Computed values

Formula & Space group & Method & N(E) within ~0.4 eV of E_F [states/eV per atom] \\
\hline
Pd6AlSn2 & P-62m & optB88-vdW & 0.327 \\